Calculated properties

Mo occupying Al sites at a symmetric tilt boundary in CsCl-type RuAl (Σ = 5, boundary plane (310), tilt axis [001]), 1.18 solute atoms/nm² by r²SCAN (remark: not checked against measurements; the solute's site lies off the boundary plane) -> E_seg at the most stable site vs. the same site type in bulk RuAl (negative if bound) 0.42 eV